Calculated properties

Formula & Symmetry & Case & Theory & Result \\
\hline
MoSTe & R3m, no. 160 & isolated sheet, 1L nanosheet & SevenNet-l3i5+D3(BJ) (machine-learned potential) & cleavage energy 0.57 J/m2 \\
NbMoSe4 & P-6m2, no. 187 & neutral interstitial O atom, 24-atom simulation cell & SCAN & density of states within about 0.4 eV of the Fermi level 0.227 states/eV per atom \\